First-principles data

CuCa4 (P-421c, No. 114), zinc on the copper site (ZnCu), 12.5% Zn-doped by PBEsol → density of states N(E) averaged over approximately EF ± 0.4 eV 0.993 states/eV per atom
Ir8ZrY3 (Cm, No. 8) by vdW-DF-C09 → density of states N(E) averaged over approximately EF ± 0.4 eV 0.716 states/eV per atom
Au3Pt (Pmm2, No. 25), zinc on the platinum site (ZnPt), 1 out of 8 by vdW-DF-cx → density of states N(E) averaged over approximately EF ± 0.4 eV 0.406 states/eV per atom
Sc2S (P63mc, No. 186) by r2SCAN → density of states N(E) averaged over approximately EF ± 0.4 eV 0.917 states/eV per atom
Nb2PdS6 (C2/m, No. 12), chlorine on the sulfur site (ClS) (site 1 of 3), 5.56% Cl-doped by r2SCAN+D3(BJ) → density of states N(E) averaged over approximately EF ± 0.4 eV 0.174 states/eV per atom
AlTi4C2O (Amm2, No. 38) by HSEsol → density of states N(E) averaged over approximately EF ± 0.4 eV 0.274 states/eV per atom
ZnCu2Au (Pmm2, No. 25), gallium on the zinc site (GaZn), 1 out of 8 by HSE06 → density of states N(E) averaged over approximately EF ± 0.4 eV 0.235 states/eV per atom
La3CaSe4 (Pm-3m, No. 221), neutral calcium on the selenium site (CaSe) (next to 6 La), 32 atoms/cell by r2SCAN+SOC → density of states N(E) averaged over approximately EF ± 0.4 eV 0.468 states/eV per atom